First-principles data

1. single W adatom on the Mo(110) surface whose outermost layer is one-quarter Pd: r2SCAN+rVV10 (remark: this method missed its lab check on metal adatoms; the added element's arrangement is assumed) adsorption energy from the free atom (negative if bound) -6.409 eV
2. Si/Pt(100) (single adatom): RPBE (remark: not checked against measurements) adsorption energy from the free atom (negative if bound) -6.825 eV
3. lone silver adatom on monolayer MoSe2: r2SCAN+rVV10 (remark: this method missed its lab check on metal adatoms) adsorption energy from the free atom (negative if bound) -0.843 eV
4. single Bi atom on pristine α-Al2O3(0001): HSE06+D3(BJ)//r2SCAN+rVV10 (remark: the same calculation in r2SCAN+rVV10 missed its lab check on metal adatoms) adsorption energy from the free atom (negative if bound) -1.045 eV
5. a single Ag adatom on Cu(111) under 3% of biaxial tension: RPBE (remark: the same calculation in r2SCAN+rVV10 missed its lab check on metal adatoms) adsorption energy from the free atom (negative if bound) -1.786 eV
6. lone Ta atom adsorbed on W(110) with both in-plane lattice constants expanded by 3%: RPBE (remark: the same calculation in r2SCAN+rVV10 missed its lab check on metal adatoms) adsorption energy from the free atom (negative if bound) -6.920 eV
7. a single Ti adatom on Ag(111) under 3% of biaxial compression: r2SCAN+rVV10 (remark: this method missed its lab check on metal adatoms) adsorption energy from the free atom (negative if bound) -2.429 eV
8. a single Sb adatom on Rh(100): r2SCAN+rVV10 (remark: not checked against measurements; the program warned about an electronic state) adsorption energy from the free atom (negative if bound) -5.532 eV
9. single Co adatom on the Al(111) surface whose outermost layer is one-quarter Mo: RPBE (remark: the same calculation in r2SCAN+rVV10 missed its lab check on metal adatoms; the adatom is metastable, as it's lower once it enters or rearranges the surface; the adatom is partly embedded, or the surface buckles under it; functionals disagree on its spin; the added element's arrangement is assumed) adsorption energy from the free atom (negative if bound) -3.581 eV
10. Bi/Re(0001) (single adatom): GGA-PBEsol (remark: the same calculation in r2SCAN+rVV10 missed its lab check on metal adatoms) adsorption energy from the free atom (negative if bound) -4.105 eV
11. Mn₁ on 1.5% biaxially strained (tensile) monolayer WSe2: GGA-PBEsol (remark: the same calculation in r2SCAN+rVV10 missed its lab check on metal adatoms; a closer site of lower spin may have been missed) adsorption energy from the free atom (negative if bound) -0.826 eV
12. one Y adatom on TiN(111) fully covered with NH at the bulk-continuation N sites: rev-vdW-DF2 (remark: the same calculation in r2SCAN+rVV10 missed its lab check on metal adatoms; it has partly or wholly broken a bond of the surface; an idealized termination) adsorption energy from the free atom (negative if bound) -5.445 eV
13. S/Pd(111) (single adatom): GGA-PBEsol (remark: not checked against measurements) adsorption energy from the free atom (negative if bound) -5.676 eV
14. single Mn adatom on monolayer h-BN under 1.5% of biaxial tension: rev-vdW-DF2 (remark: the same calculation in r2SCAN+rVV10 missed its lab check on metal adatoms; a closer site of lower spin may have been missed) adsorption energy from the free atom (negative if bound) -0.158 eV
15. Os adatom on single-layer 1T-HfS2: GGA-PBEsol (remark: the same calculation in r2SCAN+rVV10 missed its lab check on metal adatoms) adsorption energy from the free atom (negative if bound) -6.143 eV
16. single W adatom on the Ta(110) surface whose outermost layer is one-quarter Mo: r2SCAN+rVV10 (remark: this method missed its lab check on metal adatoms; the program warned about an electronic state; the added element's arrangement is assumed) adsorption energy from the free atom (negative if bound) -6.675 eV
17. Na/RuAl(110) (single adatom, bare surface): RPBE (remark: the same calculation in r2SCAN+rVV10 missed its lab check on metal adatoms) adsorption energy from the free atom (negative if bound) -1.860 eV
18. Zr/Zn(0001) (single adatom): GGA-PBEsol (remark: the same calculation in r2SCAN+rVV10 missed its lab check on metal adatoms) adsorption energy from the free atom (negative if bound) -4.482 eV
19. P/Ti(0001) (single adatom): GGA-PBEsol (remark: not checked against measurements; the program warned about an electronic state) adsorption energy from the free atom (negative if bound) -6.092 eV
20. Cl/Hf(0001) (single adatom): RPBE (remark: not checked against measurements; the program warned about an electronic state; the slab's magnetism may be an artefact) adsorption energy from the free atom (negative if bound) -4.612 eV
21. single Co adatom on the Ru(0001) surface whose outermost layer is one-quarter Ir: r2SCAN+rVV10 (remark: this method missed its lab check on metal adatoms; the program warned about an electronic state; the added element's arrangement is assumed) adsorption energy from the free atom (negative if bound) -4.019 eV
22. Bi/InAs(110) (single adatom, bare surface): r2SCAN+rVV10 (remark: this method missed its lab check on metal adatoms) adsorption energy from the free atom (negative if bound) -1.729 eV
23. Pb/Ir(111) (single adatom): r2SCAN+rVV10 (remark: this method missed its lab check on metal adatoms) adsorption energy from the free atom (negative if bound) -4.599 eV
24. lone iridium adatom on monolayer WS2: HSE06+D3(BJ)//r2SCAN+rVV10 (remark: the same calculation in r2SCAN+rVV10 missed its lab check on metal adatoms) adsorption energy from the free atom (negative if bound) -2.744 eV